We ran rev-vdW-DF2 on Co3Ni2Ru (space group P-3m1) and found that its formation energy is 0.10 eV per atom.
We ran PBE on ordered PbZr0.5Hf0.5O3 (space group Cm) (on the lattice of Pb2ZrTiO6) (remark: without LO-TO splitting) and found that its highest zone-center phonon is 804 cm⁻¹.
When hexagonal WSi2 (space group P6222) is calculated with PBEsol, the density is 9.985 g/cm³, the mean distance to the nearest neighbour is 2.561 Å, the lattice constant a is 4.577 Å, the lattice constant c is 6.602 Å and the shortest distance from W to another atom is 2.573 Å. When it is measured, the density is 10.12 g/cm³ (CrSi2 type (C40), X-ray density) and a = 4.614, c = 6.414 Å (CrSi2 type, hexagonal, 300 K).
We ran r2SCAN on C2 N3 Nb2 Ti3 (space group Imm2) (-0.75% biaxial strain in the (001) plane) and found that its longest distance from C to its first shell of neighbours is 2.181 Å and its strain normal to the (001) plane is 0.542 %.
We ran PBE on C2 Fe17 Y2 (space group C2/m) and found that its formation energy is -0.07 eV per atom.
We ran LDA on ordered MgS0.5Se0.5 (space group P-4m2) and found that its calculated band gap is 2.60 eV.
We ran PET-MAD-S 1.6 (machine-learned potential) on N5 Nb2 Ta1 Zr2 (space group R3m) and found that its shear modulus (Hill average) is 105.5 GPa, its Young's modulus (Hill average) is 274.8 GPa, its elastic constant C11 is 357.8 GPa, its elastic constant C12 is 150.5 GPa, its elastic constant C13 is 182.0 GPa and its elastic constant C33 is 342.0 GPa.
We ran PBE+D3(BJ) on chromium trioxide (space group Ama2) and found that its calculated smallest direct gap is 1.999 eV. In experiments on it, the optical gap is 2.0 eV (crystalline).
When Al1 I2 Pd3 Ti2 (space group I-4m2) is calculated with r2SCAN+rVV10, the density of states within about 0.2 eV of the Fermi level is 0.768 states/eV per atom.
When H12 N6 O4 Pd1 (space group C2/m) (+2.4% biaxial strain in the (001) plane) is calculated with rev-vdW-DF2, the density of states within about 0.4 eV of the Fermi level is 0.243 states/eV per atom, the energy relative to the unstrained cell is 0.357 meV/atom and the mean in-plane stress, positive in tension is 0.902 GPa.
When 6H-cadmium iodide (space group P3m1) is calculated with PBE+D3, the calculated band gap is 2.28 eV. In experiments on CdI2 (phase not stated), the band gap is 3.1 eV (bulk).
When aluminium phosphate (space group I-4) is calculated with optB88-vdW, the electron effective mass is 0.57 electron masses.
When Ag1 Co1 Si2 (space group Pmn2_1) (at 1.5 GPa) is calculated with PBEsol, the volume is 13.6 Å³ per atom.
When RuIr3O8 (space group R-3) (-2.4% biaxial strain in the (0001) plane) is calculated with PBE, the lattice constant a is 6.784 Å, the lattice constant c is 8.654 Å, the density is 11.64 g/cm³, the mean distance to the nearest neighbour is 1.971 Å, the shortest distance from O to its first shell of neighbours is 1.965 Å and the longest distance from O to its first shell of neighbours is 2.020 Å.
We ran PBE on Lu1 O3 Y1 (space group P3m1) (-1.5% biaxial strain in the (0001) plane) and found that its electron effective mass is 0.48 electron masses.
When YScAlN3 (space group Cm) (+3% uniaxial strain along [010], other dimensions held) is calculated with r2SCAN, the calculated band gap is 0.82 eV.